First-principles data

formula  system  functional  remark  energy of the transition state with respect to the neutral site plus free NH₃ [eV]
regular Si–O bond near the interface between amorphous SiO₂ and amorphous HfO₂ on top of it  1.3 Å into the amorphous SiO2 from interface 1, total charge 0, reaction: among the atoms of Si-O + NH3, a step that breaks Hf-O, Hf-O, Si-O, Si-N and N-H and forms Si-N and O-H  HISS  one path at one site in one model; a more direct path may be much lower; may include a change elsewhere in the stack; not checked against measurements  1.93